Calculated properties

| Compound | Space group | Theory | Remark | net magnetic moment μ [μ_B/atom] |
|---|---|---|---|---|
| tetragonal MnPt₄Zn₃ | No. 139 | DFT-r2SCAN | - | 0.00 |
| AuCu3-type ThSn₃ | No. 221 | r2SCAN+rVV10 | - | 0.00 |
| Zn3Ta2O8 | C2/c | r2SCAN+rVV10 | - | 0.00 |
| cubic Sc₃PbN | No. 221 | r2SCAN+rVV10 | - | 0.00 |
| tetragonal Si₃P₄ | No. 121 | DFT-r2SCAN | - | 0.00 |
| orthorhombic Ti₂Ge₃ | No. 69 | DFT-r2SCAN | - | 0.00 |
| rhombohedral KNaSrNb₆Cl₁₈ | No. 146 | DFT-HSE06 | - | 0.00 |
| orthorhombic TlSrAsO₄ | No. 19 | DFT-r2SCAN | - | 0.00 |
| hexagonal La₅Bi₃ | No. 193 | DFT-r2SCAN | the magnetic order is undecided | 0.21 |
| orthorhombic PuNi₂Ga | No. 51 | r2SCAN+rVV10 | - | 0.00 |
| CaCrP2O7 | P-1 | DFT-HSE06 | - | 0.00 |
| tetragonal Er₂SnTe | No. 141 | r2SCAN+rVV10 | 4f moments left out | 0.00 |
| hexagonal Ho₅Tl₄ | No. 193 | DFT-PBEsol | 4f moments left out | 0.00 |
| Cs2K2Cd3O5 | P-1 | DFT-r2SCAN | - | 0.00 |
| AlB2-type ThNi₂ | - | DFT-r2SCAN | - | 0.00 |
| orthorhombic Pb₂Pa₂O₇ | No. 65 | DFT-r2SCAN | - | 0.00 |
| orthorhombic ScHf₂N₂ | No. 71 | DFT-PBEsol | - | 0.00 |
| trigonal K₂Pt₂Ge | No. 164 | optB86b-vdW | - | 0.00 |
| ZrCrMn | Pm | DFT-r2SCAN | - | 0.01 |
| DyCuW2O8 | P2/c | DFT-r2SCAN | 4f moments left out | 0.00 |
| CoIn24Si23O72 | P312 | DFT-r2SCAN | the magnetic order is undecided | 0.01 |
| NdPt | Pnma | DFT-r2SCAN | 4f moments left out | 0.00 |
| orthorhombic MoCrB₂ | No. 38 | DFT-r2SCAN | - | 0.00 |
| monoclinic Ag₂SiS₃ | No. 14 | DFT-r2SCAN | - | 0.00 |
| tetragonal Sr₅Ti₅O₁₃ | No. 83 | DFT-r2SCAN | the magnetic order is undecided | 0.17 |
| orthorhombic Ca₂LaHg₃ | No. 65 | DFT-r2SCAN | - | 0.00 |
| orthorhombic Y₄TeS₂ | No. 63 | r2SCAN+rVV10 | - | 0.00 |
| orthorhombic SrNiGe | No. 62 | DFT-r2SCAN | - | 0.00 |
| orthorhombic Sr₂Au₃Bi | No. 44 | DFT-r2SCAN | - | 0.00 |
| orthorhombic MgZr₂In₃ | No. 65 | DFT-r2SCAN | - | 0.00 |
| Bi3W2SbO12 | P1 | r2SCAN+U | - | 0.00 |
| orthorhombic La₃Cu₂₈ZrO₄₈ | No. 42 | r2SCAN+U | the magnetic order is undecided | 0.01 |